DFT results

| formula | case | method | remark | d̄(Te–host), fourth layer, inter-row site [Å] |
|---|---|---|---|---|
| clean Si(001)-2×1 with −1.5% in-plane biaxial strain | neutral Te atom on Si's site, A = 2.29 nm² per surface cell | r2SCAN+rVV10 | its electronic state is in doubt | 2.65 |